Simulation summary

Crystal	System	Theory	Remark	Core-level C 1s binding-energy shift (relative to C bonded to H, N and C in gaseous pyrrole) [eV]	Final-state (screening) part of the C 1s shift (relative to C bonded to H, N and C in gaseous pyrrole) [eV]
dried non-crystalline SiO<sub>2</sub> with strained, surface-exposed Si and free OH at an areal density of 1.4 nm⁻²	C atom (bonded to H, N and C) of intact adsorbed pyrrole, adsorbed at an areal density of 0.69/nm²	r²SCAN ΔSCF on r²SCAN+rVV10 geometries	not checked against measurements; one small patch, and a learned potential made the glass; the surface is metastable, as it has a lower form; less sure, as electrons probably drifted into a level that the hole pulls down	1.94	-0.93